Calculated properties

[r²SCAN] Sn2TiO4 (P42/mbc, No. 135), Mn(Ti), site fraction 1/4 (remark: doubtful: it includes the strain energy of another functional's geometry): substitution energy E_sub = 4.0 eV
[MS-B86bl] Pd4AuZn5 (P4/mmm), (110) surface, 8.1 Å film: work function φ = 4.5 eV
[HSE] KLa2TaO6 (R3, No. 146), W(Ta), site fraction 1/4: computed maximum bandgap in the neighbourhood of the Fermi energy = 3.118 eV, computed highest occupied to lowest unoccupied eigenvalue gap = 1.581 eV, total magnetization of the cell = 1 Bohr magnetons, maximum local spin moment = 0.476 Bohr magnetons
[r²SCAN] In2Ga3AsSb4 (Imm2, No. 44), neutral In(Sb) (site 3 of 4), supercell of 30 atoms: average outward displacement of the defect's nearest neighbors = -0.023 angstrom, largest host-atom relaxation distance = 0.155 angstrom
[r²SCAN] Ca3Pt2In3 (P-62m, No. 189): lattice constant a = 7.411 angstrom, c = 4.121 angstrom, crystallographic density Dx = 7.241 g/cm³, mean distance to the closest neighbouring atom = 2.912 angstrom, shortest interatomic contact = 2.830 angstrom
[HSE] Au (C2/m, No. 12), Pt(Au) (site 2 of 2), site fraction 1/27 (remark: doubtful): DOS near EF (about ±0.4 eV) = 0.199 states/eV per atom
[HISS] Ti4CoGe3 (I4/mcm, No. 140): DOS near EF (about ±0.4 eV) = 0.475 states/eV per atom
[PBEsol+SOC] Ni5Sn (Cmmm, No. 65) (remark: doubtful): magnetic moment per atom = 0.0 μB per atom